Simulation summary

Formula & Space group & System & Method & Result \\
\hline
Si$_{3}$CGe$_{2}$ & Cm, no. 8 & (010) plane strained biaxially by +2% & GGA-PBEsol & longest Ge–X distance (X = first-shell neighbor) 2.529 Å; strain component in the direction normal to (010) -1.716 % \\
HfNb$_{3}$Si$_{3}$Ge & Pm, no. 6 & +0.5% uniaxial strain parallel to [010] & GGA-PBE & longest Ge–X distance (X = first-shell neighbor) 2.880 Å; mean ε$_{trans}$ -0.177 % \\
GeSi3O8 & Immm & +1.5% biaxial strain in the (001) plane & GGA-PBEsol & longest Ge–X distance (X = first-shell neighbor) 1.883 Å; strain component in the direction normal to (001) -0.436 % \\
Si$_{2}$CGe & Cm, no. 8 & (010) plane strained biaxially by +2% & GGA-PBEsol & longest Ge–X distance (X = first-shell neighbor) 2.436 Å; strain component in the direction normal to (010) -1.878 % \\
PdNiGe$_{2}$ & P2$_{1}$/m, no. 11 & (010) plane strained biaxially by +1.5% & GGA-PBEsol & longest Ge–X distance (X = first-shell neighbor) 2.770 Å; strain component in the direction normal to (010) -2.240 % \\
SnSiGe & Cm, no. 8 & (100) plane strained biaxially by -0.8% & GGA-PBE & longest Ge–X distance (X = first-shell neighbor) 2.679 Å; strain component in the direction normal to (100) 0.366 % \\
Ge$_{4}$STe$_{3}$ & Pm, no. 6 & (001) plane strained biaxially by +2.25% & rev-vdW-DF2 & longest Ge–X distance (X = first-shell neighbor) 3.318 Å; strain component in the direction normal to (001) -0.143 % \\
GeSiO4 & Cmmm & +3% biaxial strain in the (001) plane & GGA-PBEsol & longest Ge–X distance (X = first-shell neighbor) 2.004 Å; strain component in the direction normal to (001) -1.540 % \\
SiGe & Pmma & - & GGA-PBEsol & longest Ge–X distance (X = first-shell neighbor) 2.435 Å \\
CrGe$_{2}$S$_{3}$ & Immm, no. 71 & -1.2% uniaxial strain parallel to [001] & GGA-PBEsol & longest Ge–X distance (X = first-shell neighbor) 2.711 Å; mean ε$_{trans}$ 0.384 % \\
alpha-GeS & - & (100) plane strained biaxially by -2.4% & rev-vdW-DF2 & longest Ge–X distance (X = first-shell neighbor) 2.469 Å; strain component in the direction normal to (100) 0.802 % \\
Ge$_{4}$SSe$_{3}$ & Pm, no. 6 & (001) plane strained biaxially by -0.8% & rev-vdW-DF2 & longest Ge–X distance (X = first-shell neighbor) 2.605 Å; strain component in the direction normal to (001) 0.274 % \\
Sn$_{2}$GeSi & Pmm2, no. 25 & (100) plane strained biaxially by -0.75% & r²SCAN & longest Ge–X distance (X = first-shell neighbor) 2.630 Å; strain component in the direction normal to (100) 0.411 % \\
Na2CoGeO4 & Pmn21 & -1% biaxial strain in the (100) plane & GGA-PBEsol & longest Ge–X distance (X = first-shell neighbor) 1.790 Å; strain component in the direction normal to (100) 0.699 % \\
PtCo$_{3}$GeSi$_{3}$ & Pm, no. 6 & (001) plane strained biaxially by +2.4% & GGA-PBE & longest Ge–X distance (X = first-shell neighbor) 2.867 Å; strain component in the direction normal to (001) -2.168 % \\
Pt$_{2}$NiGe$_{2}$ & Amm2, no. 38 & under 2.5 GPa & GGA-PBE & longest Ge–X distance (X = first-shell neighbor) 2.725 Å; volumetric change -1.615 % \\
GeSe2 & Fdd2 & +2.25% biaxial strain in the (001) plane & GGA-PBE & longest Ge–X distance (X = first-shell neighbor) 2.417 Å \\
GeSi2 & Cm & +2% uniaxial strain along [100] & GGA-PBEsol & longest Ge–X distance (X = first-shell neighbor) 2.480 Å; mean ε$_{trans}$ -0.453 % \\
Ge$_{3}$Si$_{3}$N$_{8}$ & C2, no. 5 & (010) plane strained biaxially by +2.4% & GGA-PBE & longest Ge–X distance (X = first-shell neighbor) 1.903 Å; strain component in the direction normal to (010) -2.433 % \\
Pb$_{2}$ZrGeN$_{4}$ & Cm, no. 8 & under 10 GPa & GGA-PBEsol & longest Ge–X distance (X = first-shell neighbor) 1.854 Å; volumetric change -9.169 % \\
BaZrGe$_{2}$ & Pmn2$_{1}$, no. 31 & +2% uniaxial strain parallel to [010] & LDA & longest Ge–X distance (X = first-shell neighbor) 3.229 Å; mean ε$_{trans}$ -0.589 % \\
Ge4S2SeTe & Pm & -1% biaxial strain in the (001) plane & rev-vdW-DF2 & longest Ge–X distance (X = first-shell neighbor) 2.625 Å; strain component in the direction normal to (001) 0.445 % \\
Ge$_{5}$Si$_{3}$ & Cm, no. 8 & (001) plane strained biaxially by -3% & GGA-PBE & longest Ge–X distance (X = first-shell neighbor) 2.471 Å; strain component in the direction normal to (001) 1.678 % \\
Si$_{2}$GeO$_{6}$ & C222, no. 21 & (001) plane strained biaxially by -0.8% & GGA-PBEsol & longest Ge–X distance (X = first-shell neighbor) 1.729 Å; strain component in the direction normal to (001) 0.994 % \\
Zn2SiGeP4 & Pc & +2.4% biaxial strain in the (010) plane & r²SCAN & longest Ge–X distance (X = first-shell neighbor) 2.386 Å; strain component in the direction normal to (010) -1.177 % \\
Si$_{5}$C$_{3}$Ge$_{2}$ & Imm2, no. 44 & - & r²SCAN & longest Ge–X distance (X = first-shell neighbor) 2.326 Å \\
GeSi3 & C2/m & -1.5% uniaxial strain along [100] & GGA-PBE & longest Ge–X distance (X = first-shell neighbor) 2.447 Å; mean ε$_{trans}$ 0.267 % \\
GeSi2C2Sn & Cm & +1.5% uniaxial strain along [010] & r²SCAN & longest Ge–X distance (X = first-shell neighbor) 2.548 Å; mean ε$_{trans}$ -0.271 % \\
Sn$_{3}$GeO$_{4}$ & C2/m, no. 12 & under 1.5 GPa & rev-vdW-DF2 & longest Ge–X distance (X = first-shell neighbor) 1.932 Å; volumetric change -5.236 % \\
C49 HfGe$_{2}$ & - & (001) plane strained biaxially by -0.5% & r²SCAN & longest Ge–X distance (X = first-shell neighbor) 2.855 Å; strain component in the direction normal to (001) 0.294 % \\
PtNi3SiGe3 & Pm & -1.6% biaxial strain in the (001) plane & GGA-PBEsol & longest Ge–X distance (X = first-shell neighbor) 2.764 Å; strain component in the direction normal to (001) 1.917 % \\
HfGe3O8 & Cmmm & -3.6% biaxial strain in the (001) plane & r²SCAN & longest Ge–X distance (X = first-shell neighbor) 1.937 Å; strain component in the direction normal to (001) 2.663 % \\